When the (01-13) surface of Ti9O2N4 in P-3c1 is calculated with r²SCAN, the surface energy per unit area is 2.31 J/m^2.
When MnLi2N in P6/mmm is calculated with r²SCAN, the modulus of rigidity (G) is 56 GPa and the Young's modulus is 134 GPa.
We ran PBEsol on AlRe3HfSc in P63mc and found that its modulus of rigidity (G) is 88 GPa and its Young's modulus is 232 GPa.
We ran r²SCAN on Ir12Ta3As2 in C222 and found that its calculated band gap Eg is 0.00 eV.
When CoScSb in F-43m is calculated with r²SCAN, the root-mean-square Fermi speed ⟨v_F²⟩^(1/2) is 2.56 10⁵ m/s, the plasma energy along the a direction is 3.05 eV, the plasma frequency for light polarized along b is 3.05 eV and the c-axis plasma frequency is 3.05 eV.
When Al2CaO4 in Pnma is calculated with r²SCAN, the bulk modulus K is 137 GPa.
We ran r²SCAN on W2HfBaK2O9 in P3m1 and found that its bulk modulus K is 199 GPa.
We ran HSE06 on Ga3SbCl6 in P21 and found that its calculated band gap Eg is 3.95 eV.
When La2LiSbO6 (112) in P21/c is calculated with r²SCAN, the surface energy per unit area is 1.13 J/m^2.
When Ti2BaNa4Si10B2O30 in P-1 is calculated with HSE06, the calculated band gap Eg is 5.42 eV.
When monoclinic WZnSr2O6 is calculated with r²SCAN+rVV10, the net magnetic moment μ is 0.00 μB/atom.
When HfBa3O5 in I4/mcm is calculated with HSE06, the mean atomic volume is 18.7 A^3/atom.